When Na₂KBN₂ in I4/mmm is calculated with the study of doping limits (r2SCAN+rVV10, against HSE06's band edges), the n-type doping limit below the conduction-band bottom is 0.21 eV, the p-type doping limit above the valence-band top is 0.56 eV and the higher doping limit is 0.56 eV.

We ran r2SCAN+U on CoNiO₃ in P-1 and found that its largest atomic moment is 1.61 μB, its magnetisation is 0.00 T and its lead of parallel spins over the best other order is -19 meV per magnetic atom.

We ran r2SCAN on Sc8FeCu2 in C2/m and found that its formation energy is -0.11 eV per atom.

We ran r2SCAN on CaAcZn2 in Fm-3m and found that its magnetic moment is 0.00 μB per atom.

We ran r2SCAN+rVV10 on LiF(100) surface in Fm-3m and found that its ionization energy is 8.09 eV. As measured, LiF (Fm-3m) has an ionisation energy of 12.3 eV (approximate; called work function, vacuum level to valence band top).

We ran r2SCAN+rVV10 on the (001) surface of Cu2MgSnTe4 in I-42m and found that its ionization energy is 4.94 eV.

We ran r2SCAN on PaAs in Fm-3m and found that its bulk modulus is 123 GPa.

When Ir₃TiMg₂(110) surface in Cmmm is calculated with r2SCAN, the surface energy is 2.38 J/m².

When SnTe₂(0001) surface in P-3m1 is calculated with r2SCAN+rVV10, the work function is 5.18 eV.

When SrGeTeO6 in P312 is calculated with HSE06, the calculated least direct gap is 5.36 eV and the calculated band gap with spin-orbit coupling is 5.18 eV.

We ran r2SCAN on ZnMg₄O₅(310) surface in I4/m and found that its ionization energy is 4.94 eV.

When SnScO(101) surface in P4/nmm is calculated with r2SCAN, the surface energy is 0.76 J/m².

When CuLaTeS in P2₁/c is calculated with r2SCAN, the electronic permittivity by r2SCAN is 10.82.

We ran r2SCAN+D4 on the (001) surface of VS2Cl2 in P-1 and found that its surface energy is 0.10 J/m².

When Cu₃Ni₂Li in Pmma is calculated with r2SCAN+rVV10, the volume is 11.1 Å³ per atom.

We ran B3LYP on RhBi₈Lu₇O₃₂ in C2 and found that its density is 9.36 g/cm³.

When interstitial H in MgCd3O4 in P-43m is calculated with a hydrogen-like model (on r2SCAN's band mass) (remark: a hydrogen-like estimate), the defect's donor level, below the conduction-band bottom is 0.03 eV and the defect's deepest level, from the nearer band edge is 0.03 eV.

When Mg₃₂C₁₅As in Im-3m is calculated with r2SCANh, the calculated band gap is 0.00 eV.

We ran r2SCAN on OsTaZr in Imma and found that its formation energy is -0.45 eV per atom.

We ran r2SCAN on MoTiAs₂ in Pmc2₁ and found that its formation energy is -0.66 eV per atom.

When pyrochlore Ti₂Lu₂O₇ is calculated with the study of doping limits (r2SCAN, against HSE06's band edges), the p-type doping limit above the valence-band top is 1.60 eV.

We ran HSE06 on MgGeB₂O₆ in R-3 and found that its calculated least direct gap is 6.71 eV and its calculated band gap with spin-orbit coupling is 6.55 eV.

When chalcopyrite AlAgTe₂ (carriers: electrons) is calculated with HSE06 with spin-orbit coupling where it matters, over all directions, the electron effective mass is 0.15 electron masses.

We ran r2SCAN on La₂SiAs(010) surface in Cmcm and found that its adsorption energy of whole H2 in r2SCAN is -0.14 eV.

We ran HSE06 on AlGaTe₃ in Cc and found that its calculated band gap is 1.42 eV.

We ran r2SCAN on Co3O4 in Fd-3m and found that its density is 6.13 g/cm³, its energy above competing phases is -99 meV/atom and its cohesive energy is 4.98 eV/atom. Experimentally, it has a density of 6.11 g/cm³ (spinel, X-ray density) and a cohesive energy of 4.6535 eV per atom (cubic, 0 K).

When AgCs in R-3m is calculated with r2SCAN+rVV10, the density is 3.98 g/cm³, the energy above competing phases is 69 meV/atom, the cohesive energy is 1.90 eV/atom and the states at Fermi level is 0.25 per eV per atom.

We ran HSE06 on ZrCe₂O₆ in P-3m1 and found that its calculated least direct gap is 3.42 eV and its calculated band gap with spin-orbit coupling is 3.33 eV.

When MoCu₂O₅(10-1) surface in C2/m is calculated with r2SCAN, the surface energy is 0.27 J/m².

When spinel MgY₂Te₄ is calculated with r2SCAN+rVV10, the formation energy is -1.49 eV per atom.

We ran RPA on RPBE's orbitals, for r2SCAN's lowest face on Al₄OsTb₂Si₂ in I4/mmm and found that its surface energy by the RPA is 1.11 J/m².

We ran r2SCAN on Ir₂Y₆O in C2/m and found that its bulk modulus is 65 GPa.